With TM, we obtain for ordered HgSe$_{0.25}$Te$_{0.75}$ (Pmn2$_{1}$, No. 31) a computed energy of the lowest unoccupied state relative to the highest occupied state of 0.000 eV.
Calculations on $\mathrm{Sc_{Ba}}$ in tetragonal BaO$_{2}$ (dopant: Sc, 8.33%) with r2SCAN+D3(BJ) yield a computed energy of the lowest unoccupied state relative to the highest occupied state of 1.130 eV.
With r²SCAN, we obtain for $\mathrm{Cu_{Be}}$ in strontium beryllium fluoride SrBeF$_{4}$ (P2$_{1}$/c, No. 14) (site fraction 1/8) a computed energy of the lowest unoccupied state relative to the highest occupied state of 1.681 eV.
With vdW-DF3-opt1, we obtain for D019 Ti$_{3}$Al a computed energy of the lowest unoccupied state relative to the highest occupied state of 0.000 eV.
With rVV10, we obtain for $\mathrm{Br_{Se}}$ (site 5 of 5) in Zr$_{2}$Sn$_{3}$S$_{5}$Se$_{5}$ (P3m1, No. 156) (site fraction 1/15) a computed energy of the lowest unoccupied state relative to the highest occupied state of 0.000 eV.
With GAM, we obtain for CoAsO$_{4}$ (Pnc2, No. 30) a computed energy of the lowest unoccupied state relative to the highest occupied state of 0.136 eV.
With DD-r2SCANH, we obtain for Cd substituting for Nb in monoclinic AlNbO4 (C2/m) (25% Cd) a computed energy of the lowest unoccupied state relative to the highest occupied state of 3.373 eV, a net magnetic moment of the simulation cell (spin only) of 3 Bohr magnetons and a largest on-site spin moment of 0.940 Bohr magnetons.
With DD-RSH-CAM, we obtain for $\mathrm{Ni_{C}}$ (2-fold site) in alpha-Mg$_{2}$C$_{3}$ (site fraction 1/24) a computed energy of the lowest unoccupied state relative to the highest occupied state of 1.635 eV.
With HSE, we obtain for $\mathrm{Ge_{V}}$ in aluminum vanadium oxide AlVO$_{4}$ (C2/m, No. 12) (site fraction 1/6) a computed energy of the lowest unoccupied state relative to the highest occupied state of 2.364 eV, a net magnetic moment of the simulation cell (spin only) of 1 Bohr magnetons and a largest on-site spin moment of 0.711 Bohr magnetons.
With BLYP, we obtain for neutral $\mathrm{v_{Mg}}$ (site 2 of 3) in calcium magnesium vanadium oxide CaMg$_{6}$VO$_{8}$ (P4/mmm, No. 123) (32-atom supercell) a computed energy of the lowest unoccupied state relative to the highest occupied state of 0.000 eV.
With HSE, we obtain for neutral $\mathrm{La_{Ag}}$ (6-fold site) in lanthanum silver antimonide LaAg$_{3}$Sb$_{2}$ (P-3m1, No. 164) (36-atom supercell) (remark: doubtful: the moment doesn't fit the electron count, so bands are partly filled on this k-mesh) a computed energy of the lowest unoccupied state relative to the highest occupied state of 0.000 eV, a net magnetic moment of the simulation cell (spin only) of 0.501 Bohr magnetons and a largest on-site spin moment of 0.044 Bohr magnetons.
Calculations on neutral $\mathrm{V_{Hf}}$ in hafnium iron germanide HfFe$_{2}$Ge (Fm-3m, No. 225) (32-atom supercell) with DFT-LDA (remark: doubtful: the moment doesn't fit the electron count, so bands are partly filled on this k-mesh) yield a computed energy of the lowest unoccupied state relative to the highest occupied state of 0.000 eV.
Calculations on $\mathrm{C_{S}}$ (4-fold site) in Bi$_{2}$OS$_{2}$ (P4/nmm, No. 129) (dopant: C, 25%) with HSE06+D3(BJ) (remark: doubtful: the moment doesn't fit the electron count, so bands are partly filled on this k-mesh) yield a computed energy of the lowest unoccupied state relative to the highest occupied state of 0.000 eV, a net magnetic moment of the simulation cell (spin only) of 1.75 Bohr magnetons and a largest on-site spin moment of 0.703 Bohr magnetons.
With GGA-PBEsol, we obtain for neutral $\mathrm{Ge_{i}}$ in ordered Ge$_{0.875}$Si$_{0.125}$ (Pm, No. 6) (64-atom supercell) a computed energy of the lowest unoccupied state relative to the highest occupied state of 0.000 eV.
With HSE, we obtain for $\mathrm{Rh_{Zr}}$ in La$_{2}$Zr$_{2}$O$_{7}$ pyrochlore (site fraction 1/8) a computed energy of the lowest unoccupied state relative to the highest occupied state of 1.904 eV, a net magnetic moment of the simulation cell (spin only) of 1 Bohr magnetons and a largest on-site spin moment of 0.686 Bohr magnetons.
With HSE, we obtain for Cu2ZnGeTe4 (I-4) a computed energy of the lowest unoccupied state relative to the highest occupied state of 0.729 eV.